crystal & space group & system & functional & remark & result \\
\hline
SnCuAg & F4̄3m & - & DFT (PBEsol) & - & lowest optical phonon at the zone centre (negative if imaginary) 121.5 cm⁻¹ \\
La2ScPdO6 & C2/m & neutral H interstitial, 30-atom cell, from the pure elements & HSE06 hybrid DFT & doubtful: it includes the strain energy of another functional's geometry & defect formation energy -1.00 eV \\